ZnO (wurtzite), Cd content 16.7% of cation sites, no applied stress, one SQS realization with cell contents Zn$_{40}$Cd$_{8}$O$_{48}$ by r2SCAN+rVV10 (remark: not checked against measurements) -> thickness-extensional coupling factor squared, k_t² 10.0 %
Al$_{0.67}$Sc$_{0.33}$N (wurtzite), La content 2.08% of cation sites, no applied stress, one SQS realization with cell contents Al$_{31}$Sc$_{16}$LaN$_{48}$ by r2SCAN+rVV10 (remark: this method missed its lab check) -> thickness-extensional coupling factor squared, k_t² 20.3 %
tin-doped wurtzite ZnO (4.17% of the cation sites) with 4.17% compensating cation vacancies, no applied stress, one SQS realization with cell contents Zn$_{44}$Sn$_{2}$O$_{48}$ by r2SCAN+rVV10 (remark: not checked against measurements) -> thickness-extensional coupling factor squared, k_t² 16.1 %
wurtzite-structure AlN alloyed with Sc at 16.7% cation-site occupancy, Sc atoms filling entire columns along c, relaxed lattice, Al$_{40}$Sc$_{8}$N$_{48}$ simulation cell by HSE (remark: the same calculation in r2SCAN+rVV10 missed its lab check) -> thickness-extensional coupling factor squared, k_t² 12.5 %
GaN (wurtzite), Sc content 25% of cation sites, (0001)-oriented film at +2% biaxial strain, single Ga$_{36}$Sc$_{12}$N$_{48}$ special quasirandom structure by r²SCAN (remark: not checked against measurements) -> thickness-extensional coupling factor squared, k_t² 12.4 %
ZnO (wurtzite), Ca content 25% of cation sites, no applied stress, one SQS realization with cell contents Zn$_{36}$Ca$_{12}$O$_{48}$ by r²SCAN (remark: not checked against measurements) -> thickness-extensional coupling factor squared, k_t² 19.7 %
AlN (wurtzite), Y content 8.33% of cation sites, (0001)-oriented film at +1% biaxial strain, single Al$_{44}$Y$_{4}$N$_{48}$ special quasirandom structure by r2SCAN+rVV10 (remark: this method missed its lab check) -> thickness-extensional coupling factor squared, k_t² 11.3 %
wurtzite GaN with Be on 16.7% of the cation sites and Sn on 16.7% of the cation sites, stress-free, one quasi-random Ga32Be8Sn8N48 cell by r2SCAN+rVV10 (remark: not checked against measurements) -> thickness-extensional coupling factor squared, k_t² 2.0 %
wurtzite GaN with In on 33.3% of the cation sites, (0001) film at -3% biaxial strain, one quasi-random Ga32In16N48 cell by r²SCAN (remark: not checked against measurements) -> thickness-extensional coupling factor squared, k_t² 0.8 %
wurtzite Al$_{0.75}$Sc$_{0.25}$N in which Ca replaces 2.08% of the cations and O replaces 2.08% of the anions, no applied stress, one SQS realization with cell contents Al$_{35}$Sc$_{12}$CaN$_{47}$O by r2SCAN+rVV10 (remark: this method missed its lab check) -> thickness-extensional coupling factor squared, k_t² 16.8 %
hafnium-doped wurtzite Al$_{0.75}$Sc$_{0.25}$N (6.25% of the cation sites) with 2.08% compensating cation vacancies, (0001)-oriented film at 0% biaxial strain, single Al$_{32}$Sc$_{12}$Hf$_{3}$N$_{48}$ special quasirandom structure by DFT-LDA (remark: the same calculation in r2SCAN+rVV10 missed its lab check) -> thickness-extensional coupling factor squared, k_t² 24.8 %
Sc-doped wurtzite GaN with Sc on 41.7% of cation sites, filling adjacent (0001) planes one after another, relaxed lattice, Ga$_{28}$Sc$_{20}$N$_{48}$ simulation cell by r2SCAN+rVV10 (remark: not checked against measurements) -> thickness-extensional coupling factor squared, k_t² 4.1 %
Al$_{0.67}$Sc$_{0.33}$N (wurtzite), Ga content 33.3% of cation sites, no applied stress, one SQS realization with cell contents Sc$_{16}$Al$_{16}$Ga$_{16}$N$_{48}$ by GGA-PBEsol (remark: the same calculation in r2SCAN+rVV10 missed its lab check) -> thickness-extensional coupling factor squared, k_t² 15.1 %
GaN (wurtzite), B content 25% of cation sites, no applied stress, one SQS realization with cell contents Ga$_{36}$B$_{12}$N$_{48}$ by HSE (remark: not checked against measurements) -> thickness-extensional coupling factor squared, k_t² 0.0 %
Al$_{0.67}$Sc$_{0.33}$N (wurtzite), B content 8.33% of cation sites, no applied stress, one SQS realization with cell contents Al$_{28}$Sc$_{16}$B$_{4}$N$_{48}$ by r²SCAN (remark: the same calculation in r2SCAN+rVV10 missed its lab check) -> thickness-extensional coupling factor squared, k_t² 12.7 %
Zn and Ti co-doped wurtzite AlN (8.33% and 8.33% of cation sites, respectively), (0001)-oriented film at -3% biaxial strain, single Al$_{40}$Zn$_{4}$Ti$_{4}$N$_{48}$ special quasirandom structure by r2SCAN+rVV10 (remark: this method missed its lab check) -> thickness-extensional coupling factor squared, k_t² 3.0 %
Be and Si co-doped wurtzite AlN (25% and 25% of cation sites, respectively), no applied stress, one SQS realization with cell contents Al$_{24}$Be$_{12}$Si$_{12}$N$_{48}$ by DFT-LDA (remark: the same calculation in r2SCAN+rVV10 missed its lab check) -> thickness-extensional coupling factor squared, k_t² 4.5 %
GaN (wurtzite), In content 8.33% of cation sites, (0001)-oriented film at +2% biaxial strain, single Ga$_{44}$In$_{4}$N$_{48}$ special quasirandom structure by DFT-LDA (remark: not checked against measurements) -> thickness-extensional coupling factor squared, k_t² 3.3 %
ZnO (wurtzite), Be content 4.17% of cation sites, no applied stress, one SQS realization with cell contents Zn$_{46}$Be$_{2}$O$_{48}$ by DFT-LDA (remark: not checked against measurements) -> thickness-extensional coupling factor squared, k_t² 7.2 %
wurtzite Al$_{0.67}$Sc$_{0.33}$N in which Zn replaces 8.33% of the cations and O replaces 8.33% of the anions, no applied stress, one SQS realization with cell contents Al$_{28}$Sc$_{16}$Zn$_{4}$N$_{44}$O$_{4}$ by HSE (remark: the same calculation in r2SCAN+rVV10 missed its lab check) -> thickness-extensional coupling factor squared, k_t² 25.6 %
Mg and Si co-doped wurtzite AlN (16.7% and 16.7% of cation sites, respectively), (0001)-oriented film at -1% biaxial strain, single Al$_{32}$Mg$_{8}$Si$_{8}$N$_{48}$ special quasirandom structure by r2SCAN+rVV10 (remark: this method missed its lab check) -> thickness-extensional coupling factor squared, k_t² 5.0 %
GaN (wurtzite), Y content 33.3% of cation sites, (0001)-oriented film at +3% biaxial strain, single Ga$_{32}$Y$_{16}$N$_{48}$ special quasirandom structure by r²SCAN (remark: not checked against measurements) -> thickness-extensional coupling factor squared, k_t² 13.8 %
wurtzite AlN with Mg on 8.33% of the cation sites and Ti on 8.33% of the cation sites, stress-free, one quasi-random Al40Mg4Ti4N48 cell by r2SCAN+rVV10 (remark: this method missed its lab check) -> thickness-extensional coupling factor squared, k_t² 10.0 %
Zn and Zr co-doped wurtzite AlN (4.17% and 4.17% of cation sites, respectively), no applied stress, one SQS realization with cell contents Al$_{44}$Zn$_{2}$Zr$_{2}$N$_{48}$ by GGA-PBEsol (remark: the same calculation in r2SCAN+rVV10 missed its lab check) -> thickness-extensional coupling factor squared, k_t² 8.9 %